First-principles data

| crystal | symmetry | method | calculated band gap Eg [eV] |
|---|---|---|---|
| Ti₆C₂ON₃ | C2/m, No. 12 | r2SCAN | 0.00 |